At the DFT (r2SCAN) level, the (11-20) surface of Ga2ZrSe4 (P3m1) shows an E_surf of 0.68 J/m^2.
At the DFT (r2SCAN) level, monoclinic BaGd7Sc8O15F(20-1) surface (#8) (remark: may be polar) shows an E_surf of 0.82 J/m^2.
At the DFT (r2SCAN) level, the (10-10) surface of Mg2Cu3Ge (P63/mmc) shows an E_surf of 1.36 J/m^2.
According to DFT (r2SCAN), tetragonal CaCuSF(103) surface (#129) has an E_surf of 0.76 J/m^2.
At the r²SCAN+rVV10 level, tetragonal lithium yttrium silver telluride LiY2AgTe4(100) surface (#81) (remark: perhaps lowered by a distortion) shows an E_surf of 0.54 J/m^2.
At the r²SCAN+rVV10 level, the (100) surface of Sr3In2Ge3O12 (Ia-3d) (remark: may be polar) shows an E_surf of 1.59 J/m^2.
According to DFT (r2SCAN), orthorhombic LaC6N9(010) surface (#63) has an E_surf of 0.08 J/m^2.
According to DFT (r2SCAN), the (31-1) surface of GeSiB5 (Cm) (remark: may be polar) has an E_surf of 2.20 J/m^2.
According to DFT (r2SCAN), orthorhombic Sr2InMoO5N(221) surface (#36) (remark: perhaps lowered by a distortion) has an E_surf of 0.60 J/m^2.
According to r²SCAN+rVV10, hexagonal thallium thorium telluride Tl2ThTe3(0001) surface (#193) (alternative termination) has an E_surf of 0.31 J/m^2.
At the DFT (r2SCAN) level, monoclinic gallium titanium oxide Ga2Ti2O7(001) surface (#14) shows an E_surf of 0.80 J/m^2.
At the DFT (r2SCAN) level, the (001) surface of Na2BeSiSe4 (C2) shows an E_surf of 0.34 J/m^2.
At the r²SCAN+rVV10 level, the (0001) surface of CsScZr2N4 (P63/mmc) shows an E_surf of 0.40 J/m^2.
According to DFT (r2SCAN), orthorhombic calcium aluminum rhodium oxide CaAlRhO4(111) surface (#62) (remark: may be polar) has an E_surf of 1.96 J/m^2.
According to r²SCAN+rVV10, tetragonal Zn2AsCl(102) surface (#122) has an E_surf of 0.53 J/m^2.
At the r²SCAN+D4 level, the (11-20) surface of Ga8Si48Te7 (R3m) shows an E_surf of 1.43 J/m^2.